DFT results

| Formula | Space group | System | Functional | Remark | Surface energy γ [J m⁻²] |
|---|---|---|---|---|---|
| (101̄1) Nb₄BAs₃ surface | P6₃/mmc | - | DFT-PBEsol | - | 2.4 |
| (010) ordered Mg₀.₅Cd₀.₅Sb surface | P2₁2₁2₁ | - | DFT-r2SCAN | - | 0.4 |
| (0001) IrBO₃ surface | P6₃22 | - | DFT-r2SCAN | - | 1.3 |
| (110) marcasite iron disulphide surface | - | treated as non-magnetic | DFT-r2SCAN | may be polar | 1.5 |
| (101) Sr₃Ta₂O₈ surface | I4₁/a | - | DFT-r2SCAN | - | 0.7 |
| (110) Cu₂HgSnTe₄ surface | I4̄ | - | r2SCAN+rVV10 | - | 0.5 |
| Cd4AsP3 | P21 | (111) surface | r2SCAN+rVV10 | - | 0.7 |
| TiWRe2 | R-3m | (10-11) surface | DFT-r2SCAN | - | 3.6 |
| PbZrO₃ (lead zirconium oxide) | R3m | (011̄2) slab | DFT-r2SCAN | - | 1.1 |
| (110) La₂In₂BiSb₃ surface | Pm | - | r2SCAN+rVV10 | - | 0.8 |
| (103) CuAlGeSiAs₄ surface | I4̄ | - | DFT-r2SCAN | - | 0.8 |
| (101) V₃B₈ surface | Fmmm | - | DFT-r2SCAN | - | 3.0 |
| (210) BaSr₇Ga₄Nb₄O₂₄ surface | P4̄3m | - | DFT-r2SCAN | perhaps lowered by a distortion | 1.4 |
| (101) CaTiAu₂Sn₂ surface | I4̄2d | - | DFT-r2SCAN | may be polar | 1.2 |
| (101̄1) ZrCuPS surface | P3m1 | - | DFT-r2SCAN | - | 0.7 |
| (011̄2) BaSr₃In₆Ga₂Ge₁₅ surface | R3 | - | DFT-r2SCAN | perhaps lowered by a distortion | 0.7 |